First-principles data

Task: estimate the PBEsol on HSE06 geometries result for Hf-site Ba next to Hf-site W in m-HfO2 (charge -2, spin 1, about C1 symmetry, nucleus: Hf with 7 O at 1.93 to 2.48 Å, 3.53 Å from the atom with the most spin).
Answer: Voronoi spin population of the atom 0.027 electrons

Q: What does r2SCAN on r2SCAN+rVV10 geometries give for the reaction P-O + HCl → P-Cl + H-O of one molecule with one P-O bond in borophosphosilicate glass with three B and two P to 14 Si (modelled as Si28B6P4O75) (at one 1.56 Å bond picked for a low transition state, with the attacked P bonded to 4 O, and the leaving O to 1 P and 1 Si at an angle of 134° to the bond) (remark: not checked against measurements; the glass is a bond-switching model)?
A: The energy of the molecular precursor state relative to the gas-phase molecule plus the empty glass is 0.40 eV.